Simulation summary

r²SCAN gives BaPd2P2 (I4/mmm) a density of states within about 0.2 eV of the Fermi level of 0.635 states/eV per atom, a Drude plasma energy (mean over directions) of 4.737 eV, a Drude plasma energy (in the basal plane) of 5.503 eV, a Drude plasma energy (along c) of 2.597 eV, a resistivity times mean free path, ρλ (mean over directions) of 12.34 10⁻¹⁶ Ω m² and a resistivity times mean free path, ρλ (in the basal plane) of 9.317 10⁻¹⁶ Ω m².